We ran optB88-vdW//rev-vdW-DF2 on the reaction SiFI* → SiF* + I* on Ru/Si-terminated CsCl-type RuSi(110) (remark: the same calculation in rev-vdW-DF2 missed its lab check) and found that its activation barrier from the adsorbed reactant is 0.09 eV.
We ran optB88-vdW//rev-vdW-DF2 on 1,3-CHD_ads → cyclo[CH₂CHCHCHCHCH]_ads + H_ads on the (111) facet of Rh (chd: 1,3-cyclohexadiene) (remark: the same calculation in rev-vdW-DF2 missed its lab check; the saddle is mainly another motion than the bond's breaking) and found that its activation barrier from the adsorbed reactant is 0.32 eV and its energy of the transition state relative to the gas-phase reactant is -1.98 eV.
We ran r²SCAN+rVV10//rev-vdW-DF2 on the bond scission of adsorbed CH₂NH that gives CH₂* and NH* on the Si-terminated (111) surface of NiSi₂ (remark: the same calculation in rev-vdW-DF2 missed its lab check) and found that its activation barrier from the adsorbed reactant is 1.56 eV and its energy of the transition state relative to the gas-phase reactant is -0.01 eV.
When the reaction CH3C(CH)C(CH2)CH3* → CH3C(C)C(CH2)CH3* + H* on Ru(10-15) is calculated with r²SCAN+rVV10//rev-vdW-DF2 (remark: the same calculation in rev-vdW-DF2 missed its lab check), the activation barrier from the adsorbed reactant is 0.23 eV.
We ran r²SCAN+rVV10//rev-vdW-DF2 on scission of surface-bound MoO(CH₂CHCH₂) into surface-bound MoO and CH₂CHCH₂ on Mo(321) (remark: the same calculation in rev-vdW-DF2 missed its lab check) and found that its activation barrier from the adsorbed reactant is 0.52 eV.
When the surface step Mo(C₆H₆)(ads) → Mo(ads) + C₆H₆(ads) on Mo₃Si(110) with Si termination is calculated with r²SCAN+rVV10//rev-vdW-DF2 (remark: the same calculation in rev-vdW-DF2 missed its lab check; a much lower path may exist; DFT didn't follow the whole path), the activation barrier from the adsorbed reactant is 2.66 eV.
When the reaction CH2C(C)CH2* → CH2C(C)CH* + H* on Al-terminated RuAl(100) precovered with 1.9 tmm per nm² (1.07 nm² cell, tmm: trimethylenemethane) is calculated with rev-vdW-DF2 (remark: this method missed its lab check on clean surfaces' barriers), the activation barrier from the adsorbed reactant is 1.81 eV, the reverse activation barrier from the separately adsorbed products is 0.44 eV and the energy of the transition state less that on the clean surface, both relative to the gas is 0.02 eV.
We ran RPBE//rev-vdW-DF2 on SiF₂I₂* → SiFI₂* + F* on the Si-terminated tetragonal MoSi₂(112) surface (remark: the reactant is unbound in this method, so this means little) and found that its activation barrier from the adsorbed reactant is 1.13 eV.
When WI₃* → WI₂* + I* on the Si-terminated tetragonal WSi₂(112) surface is calculated with RPBE//rev-vdW-DF2, the activation barrier from the adsorbed reactant is 0.00 eV.
When dissociation of adsorbed CHCHCHCHCHCH into 2 adsorbed CHCHCH on Cu(111) is calculated with optB88-vdW//rev-vdW-DF2 (remark: the same calculation in rev-vdW-DF2 missed its lab check), the activation barrier from the adsorbed reactant is 1.64 eV.
We ran RPBE//rev-vdW-DF2 on the elementary step CH₃C(CH)NCH* + * → CH₂C(CH)NCH* + H* on CoSi₂(111) with Si termination and found that its activation barrier from the adsorbed reactant is 1.21 eV.
We ran optB88-vdW//rev-vdW-DF2 on the surface reaction PH₃(ads) → PH₂(ads) + H(ads) on the Mo/N-terminated (001) plane of β-Mo₂N (remark: the same calculation in rev-vdW-DF2 missed its lab check; the saddle is mainly another motion than the bond's breaking) and found that its activation barrier from the adsorbed reactant is 0.12 eV and its energy of the transition state relative to the gas-phase reactant is -1.13 eV.
We ran optB88-vdW//rev-vdW-DF2 on the reaction Ta(CH3NCH2)(N(CH3)2)* → Ta(N(CH3)2)* + CH3NCH2* on Si-terminated TaSi2(10-12) (remark: the same calculation in rev-vdW-DF2 missed its lab check; the saddle has no imaginary mode on a rigid slab; the barrier may be too low, as DFT didn't follow the whole path) and found that its activation barrier from the adsorbed reactant is 1.22 eV.
When the reaction C2H5* → CH3CH* + H* on Pt(111) is calculated with RPBE//rev-vdW-DF2, the activation barrier from the adsorbed reactant is 0.87 eV.
When the elementary step SiCl₂N(C(CH₃)(NCH₃))(CH₃)* → SiCl₂* + Me-amd* over Si-terminated RhSi(011) (structure type MnP, b < a < c setting) (Me-amd: N,N'-dimethylacetamidinate) is calculated with RPBE//rev-vdW-DF2, the activation barrier from the adsorbed reactant is 0.65 eV.
We ran r²SCAN+rVV10//rev-vdW-DF2 on the elementary step WCl₂* + * → WCl* + Cl* on W(110) (remark: the same calculation in rev-vdW-DF2 missed its lab check) and found that its activation barrier from the adsorbed reactant is 0.80 eV.
When the dissociation of adsorbed NHN into adsorbed N₂ and H on the Hf/N-terminated HfN(100) surface is calculated with r²SCAN+rVV10//rev-vdW-DF2 (remark: the same calculation in rev-vdW-DF2 missed its lab check; the program warned about an electronic state), the activation barrier from the adsorbed reactant is 0.91 eV.
When the reaction AlH3I* → AlH2I* + H* on Al-terminated Al3Ti(110) is calculated with rev-vdW-DF2 (remark: this method missed its lab check), the activation barrier from the adsorbed reactant is 0.11 eV.
When the reaction NiCp(NO)* → Ni(cyclo[CCHCHCHCH])(NO)* + H* on Ni-terminated δ-Ni2Si(100) (axes b < a < c) is calculated with optB88-vdW//rev-vdW-DF2 (remark: the same calculation in rev-vdW-DF2 missed its lab check), the activation barrier from the adsorbed reactant is 1.21 eV and the energy of the transition state relative to the gas-phase reactant is -1.66 eV.
We ran rev-vdW-DF2 on Al(CH₃)₂F(ads) → Al(CH₃)₂(ads) + F(ads) on Al-terminated γ-TiAl(110) (remark: this method missed its lab check; the top lies below the separated reactants or products) and found that its activation barrier from the adsorbed reactant is 0.53 eV and its energy of the transition state relative to the gas-phase reactant is -0.87 eV.
When the reaction tmeda* → CH3N(CH3)CH2CHN(CH3)CH3* + H* on Al/Co-terminated CoAl(110) (tmeda: tetramethylethylenediamine) is calculated with rev-vdW-DF2 (remark: this method missed its lab check; the barrier may be too low, as DFT didn't follow the whole path), the activation barrier from the adsorbed reactant is 0.58 eV and the energy of the transition state relative to the gas-phase reactant is -0.78 eV.
When the reaction Ir(CO)₂* → Ir(CO)* + CO* on Si-terminated IrSi(011) (axes b < a < c) is calculated with optB88-vdW//rev-vdW-DF2 (remark: the same calculation in rev-vdW-DF2 missed its lab check; the barrier may be too low, as DFT didn't follow the whole path), the activation barrier from the adsorbed reactant is 1.14 eV.
When the H-loss step COOH* → CO₂* + H* on the ScSi(010) slab (Sc/Si-terminated, bulk cell edges c < a < b) is calculated with RPBE//rev-vdW-DF2 (remark: the program warned about an electronic state), the activation barrier from the adsorbed reactant is 1.05 eV.
We ran rev-vdW-DF2 on the reaction SiOCH(CH2N(CH3)2)(CH3)* → dmap* + Si* on Ni/Si-terminated NiSi(010) (axes b < a < c) (dmap: 1-dimethylamino-2-propoxide) (remark: this method missed its lab check) and found that its activation barrier from the adsorbed reactant is 0.83 eV.
When the reaction ZrCpCl2* → ZrCl2* + (Cp)* on Si-terminated ZrSi2(021) (axes c < a < b) is calculated with r²SCAN+rVV10//rev-vdW-DF2 (remark: the same calculation in rev-vdW-DF2 missed its lab check; close to its periodic image, so may depend on the cell's size; the barrier may be too low, as DFT didn't follow the whole path; a much lower path may exist), the activation barrier from the adsorbed reactant is 2.12 eV.
We ran rev-vdW-DF2 on dissociation of adsorbed CH₃CNCH₃ into CH₃CNCH₂* and H* on Al-terminated θ-CuAl₂(001) (remark: this method missed its lab check) and found that its activation barrier from the adsorbed reactant is 0.85 eV.
When the reaction star-C4* → CCC* + C* on Al/Rh-terminated RhAl(110) (star-C4: three bare carbon atoms around a fourth) is calculated with r²SCAN+rVV10//rev-vdW-DF2 (remark: the same calculation in rev-vdW-DF2 missed its lab check), the activation barrier from the adsorbed reactant is 0.81 eV.
When the reaction Al(C2H5)2(Cp)* → Al(C2H5)2* + (Cp)* on Al/Ir-terminated IrAl(110) is calculated with RPBE//rev-vdW-DF2, the activation barrier from the adsorbed reactant is 0.43 eV and the energy of the transition state relative to the gas-phase reactant is -0.73 eV.
We ran RPBE//rev-vdW-DF2 on the reaction HCl* → Cl* + H* on Al-terminated Al3Ta(110) and found that its activation barrier from the adsorbed reactant is 0.25 eV and its energy of the transition state relative to the gas-phase reactant is 0.20 eV.
We ran optB88-vdW//rev-vdW-DF2 on the reaction cyclo[CH2CHCHCHCHCH]* → C6H6* + H* on Ni(111) (remark: the same calculation in rev-vdW-DF2 missed its lab check) and found that its activation barrier from the adsorbed reactant is 0.44 eV.
We ran optB88-vdW//rev-vdW-DF2 on SiBr₂Cl(ads) → SiBrCl(ads) + Br(ads) on Si-terminated C54-phase TiSi₂(111) (remark: the same calculation in rev-vdW-DF2 missed its lab check) and found that its activation barrier from the adsorbed reactant is 0.13 eV.
When cyclo[CH(SiI₃)CHCHCHCH]* decomposition to (Cp)* and SiI₃* over Si-terminated TiSi(210) (indexed with b < c < a) is calculated with optB88-vdW//rev-vdW-DF2 (remark: the same calculation in rev-vdW-DF2 missed its lab check; close to its periodic image, so may depend on the cell's size), the activation barrier from the adsorbed reactant is 0.58 eV and the energy of the transition state relative to the gas-phase reactant is -1.67 eV.